Simulation summary

crystal  symmetry  case  method  remark  result
Sc5Sb2P2Se  C2/m  -  PET-OMat-S (machine-learned potential)  -  transverse sound velocity vt of the polycrystalline aggregate 3.151 km s⁻¹; elastic Debye temperature θD 373.0 K
YRuGa3  Pm-3m  In substituting for Ga (10-fold site), 1 in 18  AM05  doubtful: it includes the strain energy of another functional's geometry  substitution energy E_sub 0.71 eV
monoclinic TaLaO4  P2_1/c  -  hybrid DFT (HSE06)  -  formation energy -3.36 eV per atom
MgLa2RhO6  P21/c  (010) surface, 5.6 Å film  DFT (r2SCAN)  -  average nearest-neighbor distance 2.029 angstrom; slab thickness d between the centres of the outermost atoms 4.833 angstrom; minimum interatomic distance 1.922 angstrom
Al2InAs2Sb  P3m1  sulfur-on-arsenic substitution (SAs) (site 3 of 4), substituted fraction x = 1/12  DFT (r2SCAN)  -  unit-cell parameter a 4.210 angstrom; unit cell dimension c 20.82 angstrom; average of the 4 shortest interatomic distances from the doping site 2.531 angstrom; relative change in volume per atom -0.134 %
Na3TeF  Pm-3m  -  DFT (r2SCAN)  -  lowest photon energy hν with α ≥ 10 μm⁻¹ 4.015 eV; reflectance at 589 nm 12.42 %; 589 nm refractive index 2.088; imaginary refractive index (589 nm) 0.000; 193 nm refractive index 1.833
PdSe  P42/mmc  As substituting for Se, 12.5% As  hybrid DFT (HSE06)  -  density of states N(E) averaged over approximately EF ± 0.4 eV 0.158 states/eV per atom
ordered Rb0.5Li0.5Cl  P4/nmm  neutral chlorine self-interstitial (Cl_i), 32-atom cell, chemical potentials of the pure elements  r²SCAN+rVV10  doubtful: it includes the strain energy of another functional's geometry  ΔEf 0.89 eV
(101)-oriented Sn2Pd4La surface  I4/mcm  8.8-Å-thick slab  DFT (r2SCAN)  -  density of states N(E) averaged over approximately EF ± 0.2 eV 0.523 states/eV per atom
ordered IrI2.5Br0.5  Cm  -  rev-vdW-DF2  -  formation energy -0.41 eV per atom
(101)-oriented Ru2CsAs2 surface  I4/mmm  15.5-Å-thick slab  DFT (r2SCAN)  -  calculated Eg 0.00 eV
Cu2SnBr6  -  sheet  DFT-PBEsol  -  E_vac − E_VBM 5.83 eV
(100)-oriented BiSc2O surface  P4/nmm  10.5-Å-thick slab  DFT (r2SCAN)  -  density of states N(E) averaged over approximately EF ± 0.2 eV 0.554 states/eV per atom
PdMnTe2  R3m  2D slab, 1L nanosheet  rVV10  -  cleavage energy Ecl 0.52 J m⁻²
V4MoPt5  P4/mmm  (110) surface, 3.8 Å film  vdW-DF-C09  doubtful: it includes the strain energy of another functional's geometry  surface energy per unit area 3.11 J m⁻²
Mo2Nb  I4/mmm  -  PET-OMat-S (machine-learned potential)  -  lowest q = 0 optical phonon frequency ν_opt (minus sign if imaginary) 185.0 cm^-1
TaP  I4_1md  boron-on-phosphorus substitution (BP), substituted fraction x = 1/18  DFT (r2SCAN)  doubtful  substitution energy E_sub 2.28 eV
CuAg2Mg4  R-3m  tin-on-magnesium substitution (SnMg) (11-fold site), substituted fraction x = 1/16  DFT-PBEsol  -  substitution energy E_sub -0.24 eV
Ta5W6Mo  Immm  (001) surface, 20.3 Å film  EAM (force field)  -  surface energy per unit area 2.25 J m⁻²
V2MgO2F8  C2/m  2D slab, 1L nanosheet  rVV10  doubtful  CBM effective mass 7.18 mₑ
NbKO3  P4mm  antimony-on-niobium substitution (SbNb), dopant: Sb, 25%  PBE0-1/3  -  calculated largest spacing between adjacent energy levels near the Fermi level 5.243 eV; calculated energy separation between the highest filled and lowest empty states 5.243 eV
IrCoAl2  P4/mmm  (110) surface, 10.3 Å film  DFT-PBEsol  -  surface energy per unit area 2.29 J m⁻²
(100)-oriented InPt2Y surface  P2_1/m  10.5-Å-thick slab  hybrid DFT (HSE06)  -  calculated Eg 0.00 eV
(001)-oriented Mo8NbTa2 surface  C2/m  20.5-Å-thick slab  hybrid DFT (HSE06)  -  E_vac − EF 3.66 eV
Pt2HfMgSb2  I-42d  -  hybrid DFT (HSE06)  doubtful: it includes the strain energy of another functional's geometry  formation energy -1.06 eV per atom
BiRu2Ba3O9  P-3m1  nitrogen-on-oxygen substitution (NO) (next to 1 Ru), substituted fraction x = 1/18  DFT (r2SCAN)  -  unit-cell parameter a 5.843 angstrom; unit cell dimension c 7.244 angstrom; ⟨dNN⟩ at the dopant site 1.722 angstrom; relative change in volume per atom 0.789 %
Mn  Cmcm  -  HSE12s  -  density of states N(E) averaged over approximately EF ± 0.4 eV 0.691 states/eV per atom
Cu2Co3  R-3m  -  DFT-PBEsol  -  magnetic moment 0.95 μB/atom
Hg4ZnSe2Te3  R3m  (11-20) surface, 8.9 Å film  HISS  -  calculated Eg 1.68 eV
Ti2Pt2Se5Te3  P3m1  Bi substituting for Te (site 2 of 3), 1 in 9  r²SCAN+D3(BJ)  -  substitution energy E_sub 0.33 eV
(110)-oriented Al4Ru5Mn surface  P4/mmm  8.4-Å-thick slab  DFT-PBEsol  -  average nearest-neighbor distance 2.531 angstrom; slab thickness d between the centres of the outermost atoms 6.411 angstrom; minimum interatomic distance 2.463 angstrom
Sn2AuNi2Sb2  R-3m  -  DFT-PBEsol  -  volume per atom 19.9 Å³ per atom